DFT results

| formula | space group | system | method | cell volume per atom [Å³ per atom] |
|---|---|---|---|---|
| Cs2GeSe3 | C2/m, no. 12 | - | DFT-PBEsol | 37.1 |
| tantalum lithium sulfide (TaLiS2) | P63/mmc, no. 194 | - | PET-OMat-S (machine-learned potential) | 18.8 |
| LiSnNO | Pca21 | - | DFT-PBEsol | 12.9 |
| titanium cobalt germanide (Ti4Co7Ge6) | Im-3m, no. 229 | at 2 GPa | DFT-PBEsol | 12.6 |